1. Ir(C2H4)2(acac) adsorbed on Ir(100), acac: acetylacetonate: r2SCAN+rVV10//rev-vdW-DF2 (remark: the same calculation in rev-vdW-DF2 missed its lab check on binding energies) harmonic free energy of adsorption at 10 Pa (200 °C) -2.77 eV, harmonic free energy of adsorption at 10 Pa (300 °C) -2.44 eV, harmonic free energy of adsorption at 10 Pa (400 °C) -2.11 eV
2. SiHI3 adsorbed on Co/Si-terminated CoSi2(110): rev-vdW-DF2 (remark: this method missed its lab check on binding energies; some starts fell apart, so it may be short-lived) harmonic free energy of adsorption at 10 Pa (200 °C) 0.26 eV, harmonic free energy of adsorption at 10 Pa (300 °C) 0.53 eV, harmonic free energy of adsorption at 10 Pa (400 °C) 0.80 eV
3. Al(CH3)3 adsorbed on Al-terminated D023-ZrAl3(110): r2SCAN+rVV10//rev-vdW-DF2 (remark: the same calculation in rev-vdW-DF2 missed its lab check on binding energies; some starts fell apart, so it may be short-lived) harmonic free energy of adsorption at 10 Pa (200 °C) -0.04 eV, harmonic free energy of adsorption at 10 Pa (300 °C) 0.25 eV, harmonic free energy of adsorption at 10 Pa (400 °C) 0.52 eV
4. AlH₂F on Al-terminated NiAl(100): optB88-vdW//rev-vdW-DF2 (remark: the same calculation in rev-vdW-DF2 missed its lab check on binding energies) harmonic free energy of adsorption at 10 Pa (200 °C) -1.29 eV, harmonic free energy of adsorption at 10 Pa (300 °C) -1.04 eV, harmonic free energy of adsorption at 10 Pa (400 °C) -0.79 eV
5. Al(iPr-amd)(CH₃)₂ adsorbed at the Al-terminated Ni₂Al₃(101̄1) surface, iPr-amd: N,N'-diisopropylacetamidinate: optB88-vdW//rev-vdW-DF2 (remark: the same calculation in rev-vdW-DF2 missed its lab check on binding energies; some starts fell apart, so it may be short-lived) harmonic free energy of adsorption at 10 Pa (200 °C) -0.17 eV, harmonic free energy of adsorption at 10 Pa (300 °C) 0.19 eV, harmonic free energy of adsorption at 10 Pa (400 °C) 0.55 eV
6. Cu(Me-amd) adsorbed on Al/Cu-terminated η2-CuAl(001) (axes b < c < a), Me-amd: N,N'-dimethylacetamidinate: r2SCAN+rVV10//rev-vdW-DF2 (remark: the same calculation in rev-vdW-DF2 missed its lab check on binding energies) harmonic free energy of adsorption at 10 Pa (200 °C) -3.34 eV, harmonic free energy of adsorption at 10 Pa (300 °C) -3.02 eV, harmonic free energy of adsorption at 10 Pa (400 °C) -2.70 eV
7. Ru(chd)(CO)3 adsorbed on Al/Ru-terminated RuAl(110), chd: 1,3-cyclohexadiene: optB88-vdW//rev-vdW-DF2 (remark: the same calculation in rev-vdW-DF2 missed its lab check on binding energies) harmonic free energy of adsorption at 10 Pa (200 °C) -1.94 eV, harmonic free energy of adsorption at 10 Pa (300 °C) -1.60 eV, harmonic free energy of adsorption at 10 Pa (400 °C) -1.27 eV
8. cyclo[CH(SiH3)CHCHCHCH] adsorbed on Si/Ti-terminated Ti5Si3(0001): r2SCAN+rVV10//rev-vdW-DF2 (remark: the same calculation in rev-vdW-DF2 missed its lab check on binding energies; run without spin, with rev-vdW-DF2's change with spin added; the program warned about an electronic state; some starts fell apart, so it may be short-lived) harmonic free energy of adsorption at 10 Pa (200 °C) -1.47 eV, harmonic free energy of adsorption at 10 Pa (300 °C) -1.19 eV, harmonic free energy of adsorption at 10 Pa (400 °C) -0.91 eV
9. HMe-amd adsorbed on Al/Cu-terminated θ-CuAl2(101), HMe-amd: N,N'-dimethylacetamidine: optB88-vdW//rev-vdW-DF2 (remark: the same calculation in rev-vdW-DF2 missed its lab check on binding energies) harmonic free energy of adsorption at 10 Pa (200 °C) -0.16 eV, harmonic free energy of adsorption at 10 Pa (300 °C) 0.12 eV, harmonic free energy of adsorption at 10 Pa (400 °C) 0.39 eV
10. MoOI₃/MoSi₂(110) (tetragonal phase, Mo/Si-terminated): r2SCAN+rVV10//rev-vdW-DF2 (remark: the same calculation in rev-vdW-DF2 missed its lab check on binding energies) harmonic free energy of adsorption at 10 Pa (200 °C) -3.99 eV, harmonic free energy of adsorption at 10 Pa (300 °C) -3.67 eV, harmonic free energy of adsorption at 10 Pa (400 °C) -3.36 eV
11. CH₂CO on Rh(100): rev-vdW-DF2 (remark: this method missed its lab check on binding energies) harmonic free energy of adsorption at 10 Pa (200 °C) -0.88 eV, harmonic free energy of adsorption at 10 Pa (300 °C) -0.60 eV, harmonic free energy of adsorption at 10 Pa (400 °C) -0.32 eV
12. CO₂ on Si-terminated HfSi(210) (b < c < a setting): RPBE//rev-vdW-DF2 (remark: the same calculation in rev-vdW-DF2 missed its lab check on binding energies) harmonic free energy of adsorption at 10 Pa (200 °C) 0.60 eV, harmonic free energy of adsorption at 10 Pa (300 °C) 0.84 eV, harmonic free energy of adsorption at 10 Pa (400 °C) 1.09 eV
13. SiCl₃F adsorbate on a Si/Ti-terminated (131) slab of C54-type TiSi₂ (bulk axes a < b < c): rev-vdW-DF2 (remark: this method missed its lab check on binding energies) harmonic free energy of adsorption at 10 Pa (200 °C) 0.48 eV, harmonic free energy of adsorption at 10 Pa (300 °C) 0.73 eV, harmonic free energy of adsorption at 10 Pa (400 °C) 0.97 eV
14. SiI₃OCH₃ on ZrSi₂(021) (axes c < a < b), Si termination: optB88-vdW//rev-vdW-DF2 (remark: the same calculation in rev-vdW-DF2 missed its lab check on binding energies) harmonic free energy of adsorption at 10 Pa (200 °C) 0.44 eV, harmonic free energy of adsorption at 10 Pa (300 °C) 0.72 eV, harmonic free energy of adsorption at 10 Pa (400 °C) 1.00 eV
15. SiCl₂F₂ on a NiSi(010) surface terminated by both Ni and Si atoms (indexed with b < a < c): r2SCAN+rVV10//rev-vdW-DF2 (remark: the same calculation in rev-vdW-DF2 missed its lab check on binding energies) harmonic free energy of adsorption at 10 Pa (200 °C) 0.82 eV, harmonic free energy of adsorption at 10 Pa (300 °C) 1.05 eV, harmonic free energy of adsorption at 10 Pa (400 °C) 1.29 eV
16. Pt(PF3)4 adsorbed on Pt(111): rev-vdW-DF2 (remark: this method missed its lab check on binding energies) harmonic free energy of adsorption at 10 Pa (200 °C) 0.79 eV, harmonic free energy of adsorption at 10 Pa (300 °C) 1.06 eV, harmonic free energy of adsorption at 10 Pa (400 °C) 1.32 eV
17. CH₃CHO on Ni(111): r2SCAN+rVV10//rev-vdW-DF2 (remark: the same calculation in rev-vdW-DF2 missed its lab check on binding energies) harmonic free energy of adsorption at 10 Pa (200 °C) 0.18 eV, harmonic free energy of adsorption at 10 Pa (300 °C) 0.45 eV, harmonic free energy of adsorption at 10 Pa (400 °C) 0.72 eV
18. Al(acac)(CH₃)₂ on the Cu(111) surface, acac: acetylacetonate: r2SCAN+rVV10//rev-vdW-DF2 (remark: the same calculation in rev-vdW-DF2 missed its lab check on binding energies) harmonic free energy of adsorption at 10 Pa (200 °C) 0.34 eV, harmonic free energy of adsorption at 10 Pa (300 °C) 0.60 eV, harmonic free energy of adsorption at 10 Pa (400 °C) 0.85 eV
19. BH₂N(C(CH₃)(NCH(CH₃)₂))(CH(CH₃)₂) in the adsorbed state on (0001)-oriented cobalt: rev-vdW-DF2 (remark: this method missed its lab check on binding energies; a lower, chelated state may have been missed) harmonic free energy of adsorption at 10 Pa (400 °C) -0.09 eV